We ran PBE on RhPtPb4 (Cmme) (remark: doubtful) and found that its average DOS within approximately ±0.4 eV of the Fermi level is 0.524 states/eV per atom.

We ran PET-OMat-S (machine-learned potential) on Sn2SSe (R-3m) (on the lattice of Pb2SSe) and found that its compression modulus is 35 GPa.

When orthorhombic Al$_{4}$PAs$_{3}$ (Amm2, orthorhombic) (-1.6% isotropic strain within the (001) plane) is calculated with GFN1-xTB (tight binding), the average volume per atom is 21.2 Å3/atom.

We ran PBE on AuCdSn2 (P-6m2) and found that its average volume per atom is 25.8 Å3/atom.

We ran SevenNet-0 (machine-learned potential) on HfSiC2 (P3m1) and found that its single-crystal elastic constant C44 is 37.24 GPa, its ν$_{VRH}$ is 0.363, its aggregate compressional wave velocity V$_{P}$ is 6.211 km/s, its shear sound speed (polycrystalline) is 2.884 km/s and its elastic Debye temperature θ$_{D}$ is 410.9 K.

When FePtNi6 (P4/mmm) is calculated with SevenNet-0 (machine-learned potential), the compression modulus is 211 GPa.

We ran PBE on tetragonal Sr$_{2}$GaSbO$_{6}$ (P4/mmm, tetragonal) and found that its single-crystal elastic constant C33 is 215.1 GPa, its single-crystal elastic constant C44 is 84.20 GPa, its ν$_{VRH}$ is 0.236, its aggregate compressional wave velocity V$_{P}$ is 6.561 km/s, its shear sound speed (polycrystalline) is 3.855 km/s and its elastic Debye temperature θ$_{D}$ is 543.1 K.

We ran WC on tetragonal Hf$_{2}$MoNb$_{2}$N$_{5}$ (I4mm, tetragonal) (same cell size and shape as Hf$_{2}$ZrNb$_{2}$N$_{5}$) and found that its average DOS within approximately ±0.2 eV of the Fermi level is 0.431 states/eV per atom.

We ran PBEsol on monoclinic MgZn$_{2}$O$_{3}$ (Cc, monoclinic) (ε_[001] = -1.5%, uniaxial) and found that its hole effective mass m$_{h}$* harmonically averaged over directions is 0.736 m_0, its energy relative to the unstrained structure is 1.014 meV atom⁻¹ and its uniaxial stress (+ tensile, − compressive) is -1.711 GPa.

We ran PBEsol on hcp cadmium (-4.5% (0001) biaxial strain, out-of-plane dimension fixed) and found that its average DOS within approximately ±0.2 eV of the Fermi level is 0.193 states/eV per atom and its average in-plane stress (tensile positive) is -13.42 GPa.

We ran AM05 on rhombohedral C$_{4}$Si (R-3m, rhombohedral) and found that its calculated lowest direct band-gap energy E$_{dir}$ is 2.704 eV.

When a 2D slab of ZrPtS$_{2}$Se$_{2}$ (biaxially strained in plane by +0.75%) is calculated with PBEsol (remark: doubtful), the ionization potential (IP) is 5.45 eV.